Calculated properties

GW (G0W0@PBE) run on wurtzite CdS in P63mc finished: computed Eg = 2.22 eV [experimental value: band gap 2.42 eV (bulk)]